DFT results

HSE06 (relaxed in HSE06) gives N on O's site in amorphous InGaZnO4 of low density (5.53 g/cm³) (at an O site originally bonded to Ga at 1.81 Å, Ga at 1.90 Å, In at 2.14 Å, Fermi level at the conduction band minimum, against ½N2 and ½O2) (remark: a learned potential made the glass; not checked against measurements, and a related check on crystals missed; one site in one model) a formation energy (charge +1) of 5.97 eV, a formation energy (charge 0) of 4.62 eV and a formation energy (charge -1) of 4.02 eV.
HSE06-D3(BJ)//r²SCAN+rVV10 gives (cyclopentadienyl)trimethoxohafnium adsorbed on a full inhibitor layer of acetic acid (bound by AcOH + NH2* → C2H3O2* + NH3; 4.3 per nm²) on amorphous Si3N4 with 4.3 NH2 and 4.3 NH per nm² (1.16 nm² cell) (remark: not checked against measurements; one patch of a glass that a learned potential made; the slab has a lower form) a molecular adsorption energy (negative if bound) of -0.71 eV.
PBEsol (partly with r²SCAN force constants) + T-matrix and Boltzmann transport predicts that Cl incorporated on the P sublattice (Cl_P) in zinc-blende AlP [F-43m] (charge +2, defect conc. 1E20 cm-3, w/o free-carrier scattering) (remark: the same calculation in r2SCAN missed its lab check on dopants that give free carriers; the defect's scattering is probably a little low) has a reduction of the lattice thermal conductivity at 300 K of 47 % and an added thermal resistivity at 300 K of 11 m K/kW.
r²SCAN+rVV10 predicts that pyridine adsorbed on amorphous TiO2 with 4.1 OH per 100 Å² of surface (simulation cell cross-section 1.46 nm²) (remark: one patch of a glass that a learned potential made) has a change in the cell's dipole moment on adsorption (positive if its positive end points outward) of 0.52 e Å, a zero-point correction to the adsorption energy of 0.07 eV and a harmonic entropy of adsorption (250 °C, 1 bar) of -170 J/(mol K).
r²SCAN predicts that an In atom (with a share of the trapped electrons; neighbours O at 2.10, 2.17, 2.24 and 2.29 Å; nearest metal In at 2.92 Å; 1.67 Å from the defect) at an O vacancy holding one H (charge -1; as H on metal; the missing O was bonded to 3 In and 1 Ga; nearest metals In at 1.6 Å, In at 1.7 Å, In at 2.5 Å, In at 3.3 Å and In at 3.4 Å) in amorphous In-Ga-Zn-O (In:Ga:Zn = 4:1:1) (remark: such values missed their lab check, which had only other elements; a learned potential made the glass; it may ionize in a larger cell; metals trap two of the electrons, and in HSE06 such forms are almost never as stable as charge +1; the sign means little, as η is near 1) has a quadrupole coupling C_Q of ¹¹⁵In of 249 MHz and a field-gradient asymmetry η of 0.95.
transition-state theory on r²SCAN+rVV10 predicts that the reaction Ru(C6H6)(chd) → Ru(chd)* + C6H6* (Ru(C6H6)(chd) = (benzene)(1,3-cyclohexadiene)ruthenium) at a full inhibitor layer of acetic acid (bound by AcOH → C2H3O2* + ½ H2; 7.6 per nm²), less one molecule per cell, on bare ruthenium(0001) (1.57 nm² surface unit cell, gas-phase pressure of 10 Pa) (remark: not checked against measurements; a structure isn't fully relaxed; a surface atom is drawn up, over an unknown barrier; from a constrained structure, not a true saddle; its electronic state is in doubt; with estimated vibrations) has a log10 of the prefactor of the reaction from the adsorbed state in s⁻¹ (250 °C) of 11.9 and a log10 of the rate constant of the reaction from the adsorbed state in s⁻¹ (250 °C) of -54.3.
a collision-limit estimate on CCSD(T)//PBE0-D3(BJ) predicts that the gas-phase reaction SiMeCl3 → SiMeCl2 + Cl (remark: not checked against measurements) has a log10 of an upper bound on the high-pressure rate constant in s⁻¹ (200 °C) of -33.5, a log10 of an upper bound on the high-pressure rate constant in s⁻¹ (300 °C) of -24.6 and a log10 of an upper bound on the high-pressure rate constant in s⁻¹ (400 °C) of -18.3.
transition-state theory on optB88-vdW//r²SCAN+rVV10 predicts that the reaction Ru(EtCp)2 → C14H17Ru* + H* (by C-H scission; Ru(EtCp)2 = bis(ethylcyclopentadienyl)ruthenium) at a full inhibitor layer of ethanethiol (bound by EtSH → C2H5S* + ½ H2; 6.1 per nm²), less one molecule per cell, on bare copper(111) (1.48 nm² surface unit cell, gas-phase pressure of 10 Pa) (remark: not checked against measurements; with estimated vibrations) has a Arrhenius activation energy of the reaction from the adsorbed state (250 °C) of 1.59 eV, a log10 of the rate constant of the reaction from the adsorbed state in s⁻¹ (250 °C) of -1.4, a log10 of the reverse rate constant in s⁻¹ (250 °C) of 9.1 and a log10 of the reaction probability per collision (250 °C) of -11.1.